The reaction Mo(CO)6 → MoC6O6* (in which its C bonds to the surface's O) on amino-functionalized HfO2(001) (monoclinic phase, μ-NH2 coverage 3.8/nm², μ-OH coverage 3.8/nm²) (at a gas pressure of 10 Pa, in a 1.06 nm² simulation cell) was studied in transition-state theory on optB88-vdW//r2SCAN+rVV10 (remark: r2SCAN+rVV10 missed its lab check on sticking probabilities; the product can fall back, so it assumes a further step that takes 1 s; the slab has a lower form; with estimated vibrations), where its log₁₀ of the net reaction rate per surface site (s⁻¹) at 150 °C, side reactions ignored equals -12.8, its log₁₀ of the net reaction rate per surface site (s⁻¹) at 250 °C, side reactions ignored equals -13.1, its log₁₀ of the net reaction rate per surface site (s⁻¹) at 350 °C, side reactions ignored equals -13.3 and its log₁₀ of the net reaction rate per surface site (s⁻¹) at 450 °C, side reactions ignored equals -13.5.
Within transition-state theory on r2SCAN+rVV10, the reaction [C5H7O2]* + Ru(tmm)(CO)3 → [C5H7O2]Ru(tmm)(CO)2* + CO (Ru(tmm)(CO)3 = tricarbonyl(trimethylenemethane)ruthenium) at a full inhibitor layer of acetylacetone (enol) (bound by Hacac → C5H7O2* + ½ H2; 2.7 per nm²) on pristine W(110) (at a gas pressure of 10 Pa, in a 1.48 nm² simulation cell) (remark: not checked against measurements; a higher saddle may lie on the way; from a constrained structure, not a true saddle; the product can fall back, so it assumes a further step that takes 1 s; the top may be a constrained point on the way into the layer; with estimated vibrations) is found to have a log₁₀ of the net reaction rate per surface site (s⁻¹) at 150 °C, side reactions ignored of -26.5, a log₁₀ of the net reaction rate per surface site (s⁻¹) at 250 °C, side reactions ignored of -22.1 and a log₁₀ of the net reaction rate per surface site (s⁻¹) at 350 °C, side reactions ignored of -19.6.
The reaction Ru(EtCp)2 → C14H17Ru* + H* (by C-H scission; Ru(EtCp)2 = bis(ethylcyclopentadienyl)ruthenium) on clean (010) surface of orthorhombic NiSi (Pnma, b < a and b < c) (at a gas pressure of 10 Pa, in a 1.13 nm² simulation cell) was studied in transition-state theory on rev-vdW-DF2//r2SCAN+rVV10 (remark: this method missed its lab check on sticking probabilities; a higher saddle may lie on the way; assumes that the H is carried off; crowded by its periodic images; the adsorbed molecule has a nearly broken bond; the slab has a lower form; with estimated vibrations), where its log₁₀ of the net reaction rate per surface site (s⁻¹) at 150 °C, side reactions ignored equals 2.8, its log₁₀ of the net reaction rate per surface site (s⁻¹) at 250 °C, side reactions ignored equals 4.1, its log₁₀ of the net reaction rate per surface site (s⁻¹) at 350 °C, side reactions ignored equals 4.1 and its log₁₀ of the net reaction rate per surface site (s⁻¹) at 450 °C, side reactions ignored equals 4.1.
Within transition-state theory on optB88-vdW//r2SCAN+rVV10, the reaction HfCp(NMe2)3 → C11H22HfN3* + H* (by C-H scission; HfCp(NMe2)3 = (cyclopentadienyl)tris(dimethylamido)hafnium) at a full inhibitor layer of butyltrihydroxysilane (bound by Si(nBu)(OH)3 → SiC4H11O3* + ½ H2; 5.1 per nm²) on pristine Ru(0001) (at a gas pressure of 10 Pa, in a 1.57 nm² simulation cell) (remark: not checked against measurements; from a constrained structure, not a true saddle; the final products' energy is unknown; with estimated vibrations) is found to have a log₁₀ of the net reaction rate per surface site (s⁻¹) at 150 °C, side reactions ignored of -77.5, a log₁₀ of the net reaction rate per surface site (s⁻¹) at 250 °C, side reactions ignored of -64.0 and a log₁₀ of the net reaction rate per surface site (s⁻¹) at 350 °C, side reactions ignored of -54.9.
Within transition-state theory on rev-vdW-DF2//r2SCAN+rVV10, the reaction Ru(tmm)(CO)3 → Ru(CO)3* + tmm* (Ru(tmm)(CO)3 = tricarbonyl(trimethylenemethane)ruthenium) at a full inhibitor layer of 1,3-diisopropylimidazol-2-ylidene (bound by IiPr → IiPr*; 1.3 per nm²) on pristine Cu(111) (at a gas pressure of 10 Pa, in a 1.48 nm² simulation cell) (remark: not checked against measurements; from a constrained structure, not a true saddle; the top may be a constrained point on the way into the layer; with estimated vibrations) is found to have a log₁₀ of the net reaction rate per surface site (s⁻¹) at 150 °C, side reactions ignored of -16.0, a log₁₀ of the net reaction rate per surface site (s⁻¹) at 250 °C, side reactions ignored of -13.6 and a log₁₀ of the net reaction rate per surface site (s⁻¹) at 350 °C, side reactions ignored of -13.3.
Within transition-state theory on rev-vdW-DF2//r2SCAN+rVV10, the reaction Hf(MeCp)2Me(OMe) → Hf(MeCp)2(OMe)* + Me* (opening one of the surface's Si-N bonds; Hf(MeCp)2Me(OMe) = methoxo(methyl)bis(methylcyclopentadienyl)hafnium) on non-crystalline Si3N4 with areal densities of 4.3 F and 4.3 NH per square nanometre (at a gas pressure of 10 Pa, in a 1.16 nm² simulation cell) (remark: this method missed its lab check on sticking probabilities; its edge-sharing tetrahedra may be unusually reactive; one patch of a glass that a learned potential made; the product can fall back, so it assumes a further step that takes 1 s; the saddle may be that of another motion; the slab has a lower form; with estimated vibrations) is found to have a log₁₀ of the net reaction rate per surface site (s⁻¹) at 150 °C, side reactions ignored of -9.3, a log₁₀ of the net reaction rate per surface site (s⁻¹) at 250 °C, side reactions ignored of -8.4, a log₁₀ of the net reaction rate per surface site (s⁻¹) at 350 °C, side reactions ignored of -9.1 and a log₁₀ of the net reaction rate per surface site (s⁻¹) at 450 °C, side reactions ignored of -10.2.
The reaction Hf(NMe2)4 → Hf(NMe2)3* + NMe2* (Hf(NMe2)4 = tetrakis(dimethylamido)hafnium) at a full inhibitor layer of (dimethylamino)trimethylsilane (bound by SiMe3(NMe2) → SiC5H14N* + H*; 2.7 per nm²) on clean CoSi2(111) surface with Si-Co-Si trilayer termination (at a gas pressure of 10 Pa, in a 1.10 nm² simulation cell) was studied in transition-state theory on r2SCAN+rVV10 (remark: not checked against measurements; a surface atom is drawn up, over an unknown barrier; from a constrained structure, not a true saddle; the final products' energy is unknown; with estimated vibrations), where its log₁₀ of the net reaction rate per surface site (s⁻¹) at 150 °C, side reactions ignored equals -46.8, its log₁₀ of the net reaction rate per surface site (s⁻¹) at 250 °C, side reactions ignored equals -39.4 and its log₁₀ of the net reaction rate per surface site (s⁻¹) at 350 °C, side reactions ignored equals -34.3.
The reaction Mo(CO)6 → Mo(CO)5* + CO* at a full inhibitor layer of iodoethane (bound by EtI → C2H5* + I*; 1.7 per nm²), less one molecule per cell, on pristine TiN(100) (at a gas pressure of 10 Pa, in a 1.78 nm² simulation cell) was studied in transition-state theory on optB88-vdW//r2SCAN+rVV10 (remark: not checked against measurements; from a constrained structure, not a true saddle; its electronic state is in doubt; the product can fall back, so it assumes a further step that takes 1 s; with estimated vibrations), where its log₁₀ of the net reaction rate per surface site (s⁻¹) at 150 °C, side reactions ignored equals -3.2, its log₁₀ of the net reaction rate per surface site (s⁻¹) at 250 °C, side reactions ignored equals -5.2 and its log₁₀ of the net reaction rate per surface site (s⁻¹) at 350 °C, side reactions ignored equals -6.9.
The reaction Mo(C6H6)(C6H5)* + H2 → Mo(C6H5)(H2)* + C6H6 (with the co-reactant's H-H bond parted) on Cu2O(100) with 5.6 bridging OH per nm² (a model of copper's native oxide), carrying the product of Mo(C6H6)2 → C12H11Mo* + H* (by C-H scission) (1.43 nm² cell, gas at 10 Pa) was studied in transition-state theory on rev-vdW-DF2//r2SCAN+rVV10 (remark: not checked against measurements; a higher saddle may lie on the way; a lower path may exist; an approximate top, which may be no true saddle; an unconfirmed saddle; the precursor's own reaction is doubtful; with estimated vibrations), where its log₁₀ of the net reaction rate per surface site (s⁻¹) at 150 °C, side reactions ignored equals -12.9, its log₁₀ of the net reaction rate per surface site (s⁻¹) at 250 °C, side reactions ignored equals -9.7, its log₁₀ of the net reaction rate per surface site (s⁻¹) at 350 °C, side reactions ignored equals -7.5 and its log₁₀ of the net reaction rate per surface site (s⁻¹) at 450 °C, side reactions ignored equals -5.9.
Within transition-state theory on rev-vdW-DF2//r2SCAN+rVV10, the reaction RuO4 → Ru* + O* + O* + O* + O* (in which further bonds part too) on pristine Ta(110) (at a gas pressure of 10 Pa, in a 1.23 nm² simulation cell) (remark: this method missed its lab check on sticking probabilities; a higher saddle may lie on the way; a lower, reacted state exists; a structure isn't fully relaxed; other bonds change too) is found to have a log₁₀ of the net reaction rate per surface site (s⁻¹) at 150 °C, side reactions ignored of 4.3, a log₁₀ of the net reaction rate per surface site (s⁻¹) at 250 °C, side reactions ignored of 4.3, a log₁₀ of the net reaction rate per surface site (s⁻¹) at 350 °C, side reactions ignored of 4.2 and a log₁₀ of the net reaction rate per surface site (s⁻¹) at 450 °C, side reactions ignored of 4.2.
Within transition-state theory on r2SCAN+rVV10, the reaction MoO2Cl2 → MoO2Cl* + Cl* at a full inhibitor layer of pyridine (bound by pyridine → C5H4N* + ½ H2; 4.2 per nm²), less one molecule per cell, on pristine Pt(111) (at a gas pressure of 10 Pa, in a 1.67 nm² simulation cell) (remark: not checked against measurements; the product can fall back, so it assumes a further step that takes 1 s; with estimated vibrations) is found to have a log₁₀ of the net reaction rate per surface site (s⁻¹) at 250 °C, side reactions ignored of 1.5, a log₁₀ of the net reaction rate per surface site (s⁻¹) at 400 °C, side reactions ignored of 0.1 and a log₁₀ of the net reaction rate per surface site (s⁻¹) at 550 °C, side reactions ignored of -2.3.
Within transition-state theory on r2SCAN+rVV10, the reaction C4H7O* + H2 → C4H8O + H* at a full inhibitor layer of butanoic acid (bound by nPrCOOH → C4H7O* + O* + ½ H2; 3.9 per nm²) on bare Mo(110) (1.54 nm² cell, gas at 10 Pa) (remark: this method missed its lab check on layers' densities and losses; the loss may only thin the layer; the top comes before the co-reactant splits; with estimated vibrations) is found to have a log₁₀ of the net reaction rate per surface site (s⁻¹) at 150 °C, side reactions ignored of -9.1, a log₁₀ of the net reaction rate per surface site (s⁻¹) at 250 °C, side reactions ignored of -5.8, a log₁₀ of the net reaction rate per surface site (s⁻¹) at 350 °C, side reactions ignored of -3.6 and a log₁₀ of the net reaction rate per surface site (s⁻¹) at 450 °C, side reactions ignored of -2.0.
The reaction Mo(PhEt)(PhEt·H)* + H2 → Mo(PhEt·H)(H2)* + PhEt (with the co-reactant's H-H bond parted) on methylated amorphous SiO2 (a model of SiOCH), with 2.8 Si-CH3 and 1.4 OH per nm², carrying the product of O-H* + Mo(PhEt)2 → O-Mo(PhEt)(PhEt·H)* (at a gas pressure of 10 Pa, in a 1.45 nm² simulation cell) was studied in transition-state theory on rev-vdW-DF2//r2SCAN+rVV10 (remark: not checked against measurements; a lower path may exist; an approximate top, which may be no true saddle; its electronic state is in doubt; one patch of a glass that a learned potential made; the precursor's own reaction is doubtful; the slab may have a lower form; with estimated vibrations), where its log₁₀ of the net reaction rate per surface site (s⁻¹) at 150 °C, side reactions ignored equals -13.3, its log₁₀ of the net reaction rate per surface site (s⁻¹) at 250 °C, side reactions ignored equals -10.2, its log₁₀ of the net reaction rate per surface site (s⁻¹) at 350 °C, side reactions ignored equals -8.1 and its log₁₀ of the net reaction rate per surface site (s⁻¹) at 450 °C, side reactions ignored equals -6.6.
The reaction O-[C4H11Si]* + MoO2Cl2 → O-MoOCl2(O[C4H11Si])* at a full inhibitor layer of butylsilane (bound by SiH3(nBu) + H* → SiC4H11* + H2; 2.7 per nm²) on amorphous Al2O3 with 7.2 OH per nm² (1.11 nm² cell, gas at 10 Pa) was studied in transition-state theory on optB88-vdW//r2SCAN+rVV10 (remark: not checked against measurements; from a constrained structure, not a true saddle; one patch of a glass that a learned potential made; the product can fall back, so it assumes a further step that takes 1 s; the slab has a lower form; with estimated vibrations), where its log₁₀ of the net reaction rate per surface site (s⁻¹) at 250 °C, side reactions ignored equals -3.0, its log₁₀ of the net reaction rate per surface site (s⁻¹) at 400 °C, side reactions ignored equals -5.5 and its log₁₀ of the net reaction rate per surface site (s⁻¹) at 550 °C, side reactions ignored equals -7.1.
The reaction Ru(acac)2(CO)2 → RuC12H14O6* (in which the surface's O-H bond parts; Ru(acac)2(CO)2 = bis(acetylacetonato)dicarbonylruthenium) on OH-covered wurtzite CoO(0001) (5.7 bridging OH/nm²) as a model for the native oxide on Co (at a gas pressure of 10 Pa, in a 1.40 nm² simulation cell) was studied in transition-state theory on r2SCAN+rVV10 (remark: this method missed its lab check on sticking probabilities; a lower, reacted state exists; the product can fall back, so it assumes a further step that takes 1 s), where its log₁₀ of the net reaction rate per surface site (s⁻¹) at 150 °C, side reactions ignored equals -2.5, its log₁₀ of the net reaction rate per surface site (s⁻¹) at 250 °C, side reactions ignored equals -3.3, its log₁₀ of the net reaction rate per surface site (s⁻¹) at 350 °C, side reactions ignored equals -5.3 and its log₁₀ of the net reaction rate per surface site (s⁻¹) at 450 °C, side reactions ignored equals -6.9.
The reaction [C2H3O2]* + HfCl4 → Cl* + [C2H3O2]HfCl3* at a full inhibitor layer of acetic acid (bound by AcOH + OH* → C2H3O2* + H2O; 4.5 per nm²), less one molecule per cell, on hydroxylated m-ZrO2(-111) slab carrying 4.5 bridging OH per nm² (at a gas pressure of 10 Pa, in a 1.33 nm² simulation cell) was studied in transition-state theory on optB88-vdW//r2SCAN+rVV10 (remark: not checked against measurements; a higher saddle may lie on the way; an unconfirmed saddle; in the adsorbed product the ligand only bridges to the surface; the product can fall back, so it assumes a further step that takes 1 s; with estimated vibrations), where its log₁₀ of the net reaction rate per surface site (s⁻¹) at 150 °C, side reactions ignored equals 2.6, its log₁₀ of the net reaction rate per surface site (s⁻¹) at 250 °C, side reactions ignored equals 2.1 and its log₁₀ of the net reaction rate per surface site (s⁻¹) at 350 °C, side reactions ignored equals 1.8.
The reaction O-H* + RuCp2 → O-Ru(C5H5)* + CpH (RuCp2 = bis(cyclopentadienyl)ruthenium) on rutile SnO2(110) terminated by 4.7 terminal and 4.7 bridging OH groups per nm² (at a gas pressure of 10 Pa, in a 1.29 nm² simulation cell) was studied in transition-state theory on optB88-vdW//r2SCAN+rVV10 (remark: r2SCAN+rVV10 missed its lab check on sticking probabilities; an electron probably moves on adsorption; other bonds change too; sensitive to the slab's thickness), where its log₁₀ of the net reaction rate per surface site (s⁻¹) at 150 °C, side reactions ignored equals -13.8, its log₁₀ of the net reaction rate per surface site (s⁻¹) at 250 °C, side reactions ignored equals -10.3, its log₁₀ of the net reaction rate per surface site (s⁻¹) at 350 °C, side reactions ignored equals -7.9 and its log₁₀ of the net reaction rate per surface site (s⁻¹) at 450 °C, side reactions ignored equals -6.3.
The reaction Mo(cht)(CO)3 → C10H7MoO3* + H* (by C-H scission; Mo(cht)(CO)3 = tricarbonyl(cycloheptatriene)molybdenum) on OH-terminated a-WO3 (4.1 OH/nm²) as a model for tungsten native oxide (at a gas pressure of 10 Pa, in a 1.46 nm² simulation cell) was studied in transition-state theory on rev-vdW-DF2//r2SCAN+rVV10 (remark: this method missed its lab check on sticking probabilities; a higher saddle may lie on the way; an unconfirmed saddle; an upper limit; one patch of a glass that a learned potential made; other bonds change too; the product can fall back, so it assumes a further step that takes 1 s; with estimated vibrations), where its log₁₀ of the net reaction rate per surface site (s⁻¹) at 150 °C, side reactions ignored equals -21.1, its log₁₀ of the net reaction rate per surface site (s⁻¹) at 250 °C, side reactions ignored equals -20.0, its log₁₀ of the net reaction rate per surface site (s⁻¹) at 350 °C, side reactions ignored equals -19.3 and its log₁₀ of the net reaction rate per surface site (s⁻¹) at 450 °C, side reactions ignored equals -18.8.
The reaction C4H12NOSi* + H2 → C4H13NOSi + H* at a full inhibitor layer of bis(dimethylamino)dimethylsilane (bound by SiMe2(NMe2)2 + H* → SiC4H12N* + C2H7N; 2.0 per nm²) on amorphous MoO3 with an OH density of 4.1 nm⁻², as a model of native Mo oxide (at a gas pressure of 10 Pa, in a 1.46 nm² simulation cell) was studied in transition-state theory on r2SCAN+rVV10 (remark: this method missed its lab check on layers' densities and losses; one patch of a glass that a learned potential made; with estimated vibrations), where its log₁₀ of the net reaction rate per surface site (s⁻¹) at 150 °C, side reactions ignored equals -18.8, its log₁₀ of the net reaction rate per surface site (s⁻¹) at 250 °C, side reactions ignored equals -14.4, its log₁₀ of the net reaction rate per surface site (s⁻¹) at 350 °C, side reactions ignored equals -11.5 and its log₁₀ of the net reaction rate per surface site (s⁻¹) at 450 °C, side reactions ignored equals -9.3.
Within transition-state theory on rev-vdW-DF2//r2SCAN+rVV10, the reaction [C6H6N]* + MoCl5 → Cl* + [C6H6N]MoCl4 at a full inhibitor layer of aniline (bound by aniline → C6H6N* + H*; 4.5 per nm²) on bare C54-TiSi2(001) (1.57 nm² cell, gas at 10 Pa) (remark: not checked against measurements; from a constrained structure, not a true saddle; the adsorbed precursor is ionized, so this holds only at about one per cell; the slab has a lower form; with estimated vibrations) is found to have a log₁₀ of the net reaction rate per surface site (s⁻¹) at 250 °C, side reactions ignored of -15.3, a log₁₀ of the net reaction rate per surface site (s⁻¹) at 400 °C, side reactions ignored of -12.4 and a log₁₀ of the net reaction rate per surface site (s⁻¹) at 550 °C, side reactions ignored of -10.6.
The reaction Ru(tmm)(CO)3 → C7H5O3Ru* + H* (by C-H scission; Ru(tmm)(CO)3 = tricarbonyl(trimethylenemethane)ruthenium) at a full inhibitor layer of butanal (bound by butanal → C4H7O* + ½ H2; 6.1 per nm²), less one molecule per cell, on bare Co(0001) (1.47 nm² cell, gas at 10 Pa) was studied in transition-state theory on r2SCAN+rVV10 (remark: not checked against measurements; an unconfirmed saddle; assumes that the H is carried off; the inhibitors move aside, over an unknown barrier; the reference layer relaxed to a lower form; the top may be a constrained point on the way into the layer; with estimated vibrations), where its log₁₀ of the net reaction rate per surface site (s⁻¹) at 150 °C, side reactions ignored equals -16.0, its log₁₀ of the net reaction rate per surface site (s⁻¹) at 250 °C, side reactions ignored equals -13.2 and its log₁₀ of the net reaction rate per surface site (s⁻¹) at 350 °C, side reactions ignored equals -11.3.
The reaction Si3H8 → SiH(SiH3)2* + H* (opening one of the surface's Si-Si bonds) on (110)-oriented silicon terminated with one hydrogen per topmost surface atom (at a gas pressure of 10 Pa, in a 1.25 nm² simulation cell) was studied in transition-state theory on ωB97M-V//r2SCAN+rVV10 (remark: r2SCAN+rVV10 missed its lab check on sticking probabilities; the product can fall back, so it assumes a further step that takes 1 s; with estimated vibrations), where its log₁₀ of the net reaction rate per surface site (s⁻¹) at 150 °C, side reactions ignored equals -29.4, its log₁₀ of the net reaction rate per surface site (s⁻¹) at 250 °C, side reactions ignored equals -23.8, its log₁₀ of the net reaction rate per surface site (s⁻¹) at 350 °C, side reactions ignored equals -20.0 and its log₁₀ of the net reaction rate per surface site (s⁻¹) at 450 °C, side reactions ignored equals -17.5.
Within transition-state theory on optB88-vdW//r2SCAN+rVV10, the reaction [C4H9S]* + MoO2Cl2 → Cl* + [C4H9S]MoO2Cl at a full inhibitor layer of butanethiol (bound by BuSH → C4H9S* + ½ H2; 5.7 per nm²) on pristine Ir(111) (at a gas pressure of 10 Pa, in a 1.59 nm² simulation cell) (remark: not checked against measurements; from a constrained structure, not a true saddle; the top may be a constrained point on the way into the layer; with estimated vibrations) is found to have a log₁₀ of the net reaction rate per surface site (s⁻¹) at 250 °C, side reactions ignored of -19.7, a log₁₀ of the net reaction rate per surface site (s⁻¹) at 400 °C, side reactions ignored of -15.4 and a log₁₀ of the net reaction rate per surface site (s⁻¹) at 550 °C, side reactions ignored of -12.6.